Mg4RhCu3 (P4/mmm), Fe substituting for Rh, 1 in 4; AM05 (remark: doubtful: it includes the strain energy of another functional's geometry); substitutional energy: 1.97 eV
FrAgSnCl4F2 (No. 5); PET-MAD-S 1.6+D3(BJ) (machine-learned potential) (remark: doubtful: the cell and its end members may not have kept one structure); alloy formation enthalpy from the P312 parent compounds FrAgSnF6 and FrAgSnCl6: -33.77 meV per atom
AgCu4In (No. 216), neutral V_In, 24-atom supercell, referenced to the pure elements; DFT-LDA (remark: doubtful: it includes the strain energy of another functional's geometry); formation energy E_f: 2.20 eV
Ga4Al3As7 (No. 44), neutral Al_i, calculated in a cell of 28 atoms; GGA-PBEsol; maximum atomic displacement in the host lattice: 0.165 angstrom